DFT results

Crystal  System  Functional  Remark  Result
the reaction NiHCl* → NiCl* + H* on Al-terminated NiAl(100)  -  harmonic transition-state theory on optB88-vdW//rev-vdW-DF2  the same calculation in rev-vdW-DF2 missed its lab check on barriers  log10 k<sub>fwd</sub> (s⁻¹) at 200 °C 7.3; log10 k<sub>fwd</sub> (s⁻¹) at 300 °C 8.4; log10 k<sub>fwd</sub> (s⁻¹) at 400 °C 9.2; 300 °C reverse rate constant per site at unit coverages, log10(k/s⁻¹) 9.1
amorphous indium-zinc oxide (1:3 In:Zn)  O atom (bonded to 1 In and 3 Zn; 3.27 Å from the defect) at an O vacancy with one H 3.5 Å away (charge -1; as H on metal; the missing O was bonded to 1 In and 3 Zn; the metals nearest to the vacant site are Zn at 1.5 Å, Zn at 2.0 Å, Zn at 2.1 Å, In at 2.1 Å and In at 3.5 Å)  HSE06 on r2SCAN geometries  such values missed their lab check; a learned potential made the glass; it may ionize in a larger cell; metals trap two of the electrons, and in HSE06 such forms are almost never as stable as charge +1  nuclear quadrupole coupling constant C_Q of ¹⁷O 3.02 MHz
splitting of Rh(CH<sub>2</sub>CHCH<sub>2</sub>)(CO)<sub>2</sub>* into co-products Rh(CH<sub>2</sub>CHCH<sub>2</sub>)(CO)* and CO* on the (100) face of rhodium  -  harmonic transition-state theory on optB88-vdW//rev-vdW-DF2  the same calculation in rev-vdW-DF2 missed its lab check on barriers; it probably has a faster way to split  log10 k<sub>fwd</sub> (s⁻¹) at 200 °C 12.8; log10 k<sub>fwd</sub> (s⁻¹) at 300 °C 12.9; log10 k<sub>fwd</sub> (s⁻¹) at 400 °C 13.0; 300 °C reverse rate constant per site at unit coverages, log10(k/s⁻¹) 9.6; log10 γ at 300 °C, γ = reaction probability per gas-surface collision 0.0
4H-carborundum  Mg substitutional on Si complexed with a P substitutional on C, 4H polytype, charge +2, spin 3/2, on the quasi-cubic site of C and the quasi-cubic site of Si, about C3v symmetry, nucleus: C with 4 Si at 1.93 to 1.97 Å and 1 Mg at 2.36 Å, 3.15 Å from the atom with the most spin  r2SCAN on HSE06 geometries  -  spin density integrated over the atom's Voronoi cell 0.061 electrons
Mo_2 on clean GaAs(110)  lowest energy found, reactions with the surface allowed  HSE06+D3(BJ)//r2SCAN+rVV10  the same calculation in r2SCAN+rVV10 missed its lab check; an atom lies within the surface; it reacts with the surface, and a lower structure may well be missing  E<sub>bind</sub> per atom, free-atom reference (positive = stable) 3.71 eV
Hf<sub>0.5</sub>Zr<sub>0.5</sub>O<sub>2</sub>:Ba (Pca2₁, 3.12% cation-site substitution, 1.56% of O sites vacant for charge balance)  epitaxial constraint: polar phase (001), biaxial strain +2%, orientation of lowest energy for this phase, 1 SQS, Zr<sub>16</sub>Hf<sub>15</sub>BaO<sub>63</sub>  DFT (PBEsol)  not checked against measurements  energy relative to the polar orthorhombic Pca2_1 film -14.7 meV per formula unit
Ru(0001) with 1 ML of H in fcc sites  N atom (bonded to 2 C and Al) of intact adsorbed Al(NMe2)3, at a coverage of 0.99/nm²  r2SCAN+rVV10  a bond of the surface opens  d<sub>min</sub>(N–C) 1.44 Å; d<sub>max</sub>(N–C) 1.45 Å; d(N–Al) 1.81 Å; height h above the top non-H atom of the adsorbate-free slab 3.9 Å
Si-doped 2H-MoTe<sub>2</sub> (P63/mmc) with 2.08% of Te sites substituted (5.4×10²⁰ cm⁻³)  neutral dopants periodically arranged in the layered bulk, cell fixed to the undoped r2SCAN+rVV10 one, spin-orbit interaction omitted  r2SCAN on r2SCAN+rVV10 geometries  not checked against measurements  energy of the conduction valley at K relative to the band edge in the undoped host 0.139 eV; variation with doping of E<sub>c</sub>,K − E<sub>CBM</sub> -0.002 eV; depth of the K valence valley below the VBM, undoped host 0.071 eV; shift on doping of the K hole-valley depth below the valence band maximum 0.011 eV